{"formula": "CaIn2", "sg": "P63/mmc", "case": "neutral Ca-on-In antisite, 36-atom cell, In-rich", "xc": "PET-MAD-S 1.6 (machine-learned potential)", "defect formation enthalpy ΔH_f [eV]": 3.2}
{"formula": "InSbTe3", "sg": "R3m", "case": "neutral tellurium on the indium site, 35-atom simulation cell, with respect to the elemental phases", "xc": "PBE+D3(BJ)", "defect formation enthalpy ΔH_f [eV]": 0.8}
{"formula": "rock-salt ZrN", "sg": "Fm-3m", "case": "neutral Zr vacancy, 32-atom cell, N-rich", "xc": "PET-OMAD-S (machine-learned potential)", "defect formation enthalpy ΔH_f [eV]": -0.3}
{"formula": "Ge3Si3N8", "sg": "Pm", "case": "neutral germanium vacancy (site 1 of 3), 28-atom simulation cell, with respect to the elemental phases", "xc": "PET-OMat-S+D3(BJ) (machine-learned potential)", "defect formation enthalpy ΔH_f [eV]": 9.2}
{"formula": "In2SiS", "sg": "R3m", "case": "neutral indium on the silicon site, 28-atom simulation cell, with respect to the elemental phases", "xc": "DFT (PBEsol)", "remark": "doubtful: it includes the strain energy of another functional's geometry", "defect formation enthalpy ΔH_f [eV]": 0.8}
{"formula": "TiIrO4", "sg": "P-421m", "case": "neutral titanium vacancy, 24-atom simulation cell, with respect to the elemental phases", "xc": "DFT (PBEsol)", "defect formation enthalpy ΔH_f [eV]": 10.0}
{"formula": "wurtzite CuI", "sg": "P63mc", "case": "neutral interstitial iodine, I-rich limit, 36-atom supercell", "xc": "DFT (PBEsol)", "defect formation enthalpy ΔH_f [eV]": 2.2}
{"formula": "θ-Al2Cu", "case": "neutral copper vacancy, Al-rich limit, 24-atom supercell", "xc": "DFT-LDA", "remark": "doubtful: it includes the strain energy of another functional's geometry", "defect formation enthalpy ΔH_f [eV]": 0.9}
{"formula": "Zr2RuC", "sg": "P63/mmc", "case": "neutral Ru interstitial, 32-atom cell, from the pure elements", "xc": "DFT (PBEsol)", "remark": "doubtful: the cell's symmetry or starting geometry may have kept it from a lower structure", "defect formation enthalpy ΔH_f [eV]": 1.1}
{"formula": "Cd3Zn2O5", "sg": "R-3m", "case": "neutral cadmium vacancy (site 1 of 2), 30-atom simulation cell, with respect to the elemental phases", "xc": "DFT (PBEsol)", "defect formation enthalpy ΔH_f [eV]": 3.4}
{"formula": "MgGeO3", "sg": "R32", "case": "neutral interstitial oxygen, 40-atom simulation cell, with respect to the elemental phases", "xc": "DFT (PBEsol)", "defect formation enthalpy ΔH_f [eV]": 2.0}
{"formula": "CdZnSSe", "sg": "P3m1", "case": "neutral selenium vacancy, 36-atom simulation cell, with respect to the elemental phases", "xc": "revPBE", "remark": "doubtful: it includes the strain energy of another functional's geometry", "defect formation enthalpy ΔH_f [eV]": 2.6}
{"formula": "CdZnSi2O6", "sg": "R3", "case": "neutral interstitial silicon, 40-atom simulation cell, with respect to the elemental phases", "xc": "DFT (PBE)", "remark": "doubtful: it includes the strain energy of another functional's geometry", "defect formation enthalpy ΔH_f [eV]": 7.1}
{"formula": "cubic Laves phase ZrNi2", "case": "neutral nickel on the zirconium site, Ni-rich limit, 24-atom supercell", "xc": "DFT (PBE)", "defect formation enthalpy ΔH_f [eV]": -1.7}
{"formula": "TiSn2Se6", "sg": "P-3m1", "case": "neutral tin on the titanium site, 36-atom simulation cell, with respect to the elemental phases", "xc": "DFT-LDA", "defect formation enthalpy ΔH_f [eV]": 2.5}
{"formula": "CuPt-type InGaAs2", "case": "neutral indium vacancy, 28-atom simulation cell, with respect to the elemental phases", "xc": "r2SCAN+D3(BJ)-ATM", "defect formation enthalpy ΔH_f [eV]": 3.5}